Computed values

reaction Mo(CH2CHCH2)Cp(CO)2* → Mo(CH2CHCH2)(CO)2* + (Cp)* on Mo(110) precovered with 1.1 (Cp) per nm², periodic surface cell of 1.75 square nanometres | harmonic transition-state theory on rev-vdW-DF2 (remark: this method missed its lab check on clean surfaces' barriers; it may split as it lands; the saddle has no imaginary mode on a rigid slab; a lower path may have been missed; DFT didn't follow the whole path; may be too fast, as any rise to the separated fragments isn't counted) | log10(kf/s⁻¹) at 200 °C -6.9 | log10(kf/s⁻¹) at 300 °C -3.4 | log10(kf/s⁻¹) at 400 °C -1.0
Rh(CH3C(O)CHC(CH2)O)(C2H4)2(a) → Rh(C2H4)2(a) + CH3C(O)CHC(CH2)O(a) on rhodium (100) | harmonic transition-state theory on r2SCAN+rVV10//rev-vdW-DF2 (remark: the same calculation in rev-vdW-DF2 missed its lab check on barriers; the barrier may be too low, as DFT didn't follow the whole path; the saddle is mainly another motion than the bond's breaking) | log10(kf/s⁻¹) at 200 °C 7.0 | log10(kf/s⁻¹) at 300 °C 7.9 | log10(kf/s⁻¹) at 400 °C 8.6 | log10 of the site-normalized backward rate constant in s⁻¹ at unit coverages, 300 °C 2.1
step RuCl2(CO)3* + Si* → RuCl(CO)3* + SiCl* on Ru(0001) with a preadsorbed Si coverage of 12.6 nm⁻², periodic surface cell of 1.59 square nanometres | harmonic transition-state theory on optB88-vdW//rev-vdW-DF2 (remark: the same calculation in rev-vdW-DF2 missed its lab check on clean surfaces' barriers; the surface itself rearranges; an adsorbed state may be short-lived; it may split as it lands; the layer has a lower arrangement that the search missed; the barrier may be far too high, as the path may not begin at the reactant's lowest pose; the search may have missed a lower arrangement of the layer; may be too fast, as any rise to the separated fragments isn't counted) | log10 of the forward rate coefficient in s⁻¹ per surface site at 200 °C, for unit coverages of the reactants 3.4 | log10 of the forward rate coefficient in s⁻¹ per surface site at 300 °C, for unit coverages of the reactants 5.0 | log10 of the forward rate coefficient in s⁻¹ per surface site at 400 °C, for unit coverages of the reactants 6.1
dissociation of adsorbed NH3 into adsorbed NH2 and H on Al/Co-terminated CoAl(110) with 3.3 preadsorbed I atoms per nm², periodic surface cell of 0.91 square nanometres | harmonic transition-state theory on RPBE//rev-vdW-DF2 | log10(kf/s⁻¹) at 200 °C 3.1 | log10(kf/s⁻¹) at 300 °C 4.8 | log10(kf/s⁻¹) at 400 °C 5.9 | log10 of the site-normalized backward rate constant in s⁻¹ at unit coverages, 300 °C 0.9
dissociation CoF* → Co* + F* on Co/Si-terminated CoSi2(110) | harmonic transition-state theory on rev-vdW-DF2 (remark: this method missed its lab check on barriers) | log10(kf/s⁻¹) at 200 °C 4.4 | log10(kf/s⁻¹) at 300 °C 5.7 | log10(kf/s⁻¹) at 400 °C 6.6 | log10 of the site-normalized backward rate constant in s⁻¹ at unit coverages, 300 °C -13.9
decomposition of adsorbed AlCl to Al and Cl adatoms over aluminum-terminated NiAl(100) | harmonic transition-state theory on optB88-vdW//rev-vdW-DF2 (remark: the same calculation in rev-vdW-DF2 missed its lab check on barriers) | log10(kf/s⁻¹) at 200 °C 7.0 | log10(kf/s⁻¹) at 300 °C 7.9 | log10(kf/s⁻¹) at 400 °C 8.6 | log10 of the site-normalized backward rate constant in s⁻¹ at unit coverages, 300 °C 5.9 | log10 of the probability of reaction per surface impingement from the gas at 300 °C 0.0
the reaction CH3CH(CH2)NC(CH2)NCH(CH3)CH3* → CH3CH(CH3)NC(CH2)NCH(CH2)CH2* + H* on Ni/Si-terminated NiSi(010) (axes b < a < c) | harmonic transition-state theory on rev-vdW-DF2 (remark: this method missed its lab check on barriers; the surface itself rearranges) | log10(kf/s⁻¹) at 200 °C 2.8 | log10(kf/s⁻¹) at 300 °C 4.5 | log10(kf/s⁻¹) at 400 °C 5.7
the reaction CH3CCH* + O* → CH2CCH* + OH* on Ir(100) | harmonic transition-state theory on rev-vdW-DF2 (remark: this method missed its lab check on barriers) | log10 of the forward rate coefficient in s⁻¹ per surface site at 200 °C, for unit coverages of the reactants 2.5 | log10 of the forward rate coefficient in s⁻¹ per surface site at 300 °C, for unit coverages of the reactants 4.2 | log10 of the forward rate coefficient in s⁻¹ per surface site at 400 °C, for unit coverages of the reactants 5.5 | log10 of the site-normalized backward rate constant in s⁻¹ at unit coverages, 300 °C 3.3
reaction Al(CH3CH(CH2)CH3)2(Cp)* → Al(CH3CH(CH2)CH3)2* + (Cp)* on Al/Cu-terminated η2-CuAl(001) (axes b < c < a) | harmonic transition-state theory on RPBE//rev-vdW-DF2 (remark: an adsorbate's ring lies on the surface, and has nearly left its metal; the reactant is unbound in this method, so this means little) | log10(kf/s⁻¹) at 200 °C 13.0 | log10(kf/s⁻¹) at 300 °C 13.1 | log10(kf/s⁻¹) at 400 °C 13.1
the reaction Al(N(CH3)2)(acac)* → Al(N(CH3)2)* + acac* on Al/Cu-terminated θ-CuAl2(101), acac: acetylacetonate | harmonic transition-state theory on r2SCAN+rVV10//rev-vdW-DF2 (remark: the same calculation in rev-vdW-DF2 missed its lab check on barriers; DFT didn't follow the whole path) | log10(kf/s⁻¹) at 200 °C -1.7 | log10(kf/s⁻¹) at 300 °C 1.0 | log10(kf/s⁻¹) at 400 °C 2.8 | log10 of the site-normalized backward rate constant in s⁻¹ at unit coverages, 300 °C 5.5
the reaction SiH3OCH3* → CH3O* + SiH3* on Si-terminated HfSi(210) (axes b < c < a) | harmonic transition-state theory on r2SCAN+rVV10//rev-vdW-DF2 (remark: the same calculation in rev-vdW-DF2 missed its lab check on barriers) | log10(kf/s⁻¹) at 200 °C 10.0 | log10(kf/s⁻¹) at 300 °C 10.5 | log10(kf/s⁻¹) at 400 °C 10.8 | log10 of the site-normalized backward rate constant in s⁻¹ at unit coverages, 300 °C 8.2 | log10 of the probability of reaction per surface impingement from the gas at 300 °C 0.0
reaction Ru(C6H6)(chd)* → Ru(cyclo[CCHCHCHCHCH])(chd)* + H* on Al-terminated RuAl(100) precovered with 4.3 C2H5 per nm², 1.61 nm² cell, chd: 1,3-cyclohexadiene | harmonic transition-state theory on r2SCAN+rVV10//rev-vdW-DF2 (remark: the same calculation in rev-vdW-DF2 missed its lab check on clean surfaces' barriers; the barrier may be too high, as the path starts above the reactants' lowest state; the barrier may be too low, as DFT didn't follow the whole path; may be too fast, as any rise to the separated fragments isn't counted) | log10(kf/s⁻¹) at 200 °C -4.8 | log10(kf/s⁻¹) at 300 °C -1.9 | log10(kf/s⁻¹) at 400 °C 0.1 | log10 of the reactive uptake coefficient at 300 °C, excluding site blocking by the layer -14.2